First-principles data

Task: estimate the r2SCAN+rVV10 result for a surface O atom (bonded to 2 Hf, and to Nb of the adsorbate; 0.2 Å above the adsorbate-free surface's top heavy atom) beside reacted NbCl5 (split into Cl4Nb (on Hf and O) and Cl (on Hf)) on bare monoclinic-phase HfO$_{2}$ ($\bar{1}$11) substrate (θ = 0.76 nm⁻²) (remark: other products may be lower).
Answer: shortest O–Hf bond 2.16 Å, max. O-Hf bond distance 2.58 Å and O(surface)-Nb(adsorbate) bond distance 1.82 Å